Computed values

* A15 V3Si, +1.5% uniaxial strain along [111]: GGA-PBEsol near-Fermi-level density of states (DOS, window half-width ≈ 0.2 eV) 1.480 states/eV per atom, energy relative to the unstrained structure 1.513 meV per atom, σ_uniaxial (tensile > 0) 2.761 GPa
* L12 SnPt3, +2% uniaxial strain along [111]: HSE12s near-Fermi-level density of states (DOS, window half-width ≈ 0.2 eV) 0.228 states/eV per atom, ⟨v_F⟩ 3.913 10⁵ m/s, energy relative to the unstrained structure 4.839 meV per atom, σ_uniaxial (tensile > 0) 4.742 GPa
* CaLaFe4Ge4 (P4/mmm): AM05 near-Fermi-level density of states (DOS, window half-width ≈ 0.2 eV) 0.866 states/eV per atom, electron spin polarization in an energy window around E_F -16.76 %, maximum local spin moment 2.302 Bohr magnetons
* GaAuSr2 (Amm2): r2SCAN+SOC near-Fermi-level density of states (DOS, window half-width ≈ 0.2 eV) 0.761 states/eV per atom, ⟨v_F⟩ 3.790 10⁵ m/s